DFT results

compound; symmetry; system; functional; remark; result; experiment
CrInBF6; P1; -; LDA+U; -; magnetic moment 0.44 μB/atom; -
MgZn5SSe5; Pm; neutral Se vacancy (site 2 of 5), 24-atom cell, from the pure elements; GGA-PBEsol; -; formation energy 3.76 eV; -
inverse Heusler GaCoMn2; F-43m; Ru dopant on a Co site, site fraction 1/8; GGA-PBEsol; doubtful; substitution energy 0.21 eV; -
tetragonal ZrOS; P4/nmm; -; r²SCAN; -; "lattice constant a 3.601 Å; lattice constant c 6.376 Å"; -
SrCu2O2; I41/amd; -; r²SCAN; -; calculated band gap 2.14 eV; optical gap = 3.3 eV (tetragonal, direct, approximate)
Al3B2P4As; Cm; Ge substituting for Al (next to 1 As and 3 P), 1 in 21; PET-MAD-S 1.6 (machine-learned potential); doubtful: the cell isn't fully relaxed; substitution energy 0.97 eV; -
Sc2In3GaN6; Cm; P substituting for N (site 6 of 6), 1 in 24; r²SCAN; -; "lattice constant a 10.21 Å; lattice constant b 4.643 Å; lattice constant c 6.444 Å; mean distance from the doped site to its 6 nearest neighbours 2.458 Å; change in volume per atom 3.125 %"; -
Zn3Pd; I4/mmm; (100) facet, 7.5 Å thick layer; HSE06; -; density of states within about 0.2 eV of the Fermi level 0.314 states/eV per atom; -
MgIrAgIn; F-43m; (110) surface, 6.8 Å film; r²SCAN; -; surface energy 1.11 J/m2; -
SnCd2SiAs4; I-42m; neutral Si monovacancy, simulation box of 32 atoms; HSE12s; -; density of states within about 0.4 eV of the Fermi level 0.305 states/eV per atom; -
MoWNbTa; P4mm; (110) facet, 4.5 Å thick layer; LDA; doubtful: it includes the strain energy of another functional's geometry; surface energy 3.10 J/m2; -
Al5PdCo4; P4/mmm; -; r²SCAN; -; "density of states within about 0.2 eV of the Fermi level 0.303 states/eV per atom; shear modulus (Hill average) 117.2 GPa; Young's modulus (Hill average) 291.9 GPa; elastic constant C11 349.9 GPa; elastic constant C12 90.47 GPa; elastic constant C13 140.9 GPa"; -